Simulation summary

With rev-vdW-DF2, we obtain for the band of the Si-O stretch of OH bonded to Hf and Si (one mode per cell) at the reacting site after the step O-HfI3* + H → O-HfI2* + HI (earlier: HfI4 binds at O-H and loses I as HI) on low-cristobalite SiO2(101) (single-silanol coverage: 4.9 nm⁻²) (1.6 nm² cell) (remark: not checked against measurements; the product may have lower forms; less sure, as it couples to atoms that were held) an integrated IR absorption intensity per cell, polarised along the surface normal of 41 km/mol.